According to GGA-PBEsol, Mn2Fe5 in P-1 has a longitudinal wave velocity of the polycrystalline aggregate of 6.714 km/s, a polycrystalline transverse sound velocity of 3.557 km/s and a ΘD (elastic) of 536.6 K.
At the r2SCAN-L level, ScAgSe2 in No. 19 shows a calculated min. direct gap of 1.050 eV.